First-principles data

crystal & space group & theory & volume [Å³/atom] \\
\hline
orthorhombic Nb$_3$V & Cmcm & SevenNet-0 (machine-learned potential) & 17.3 \\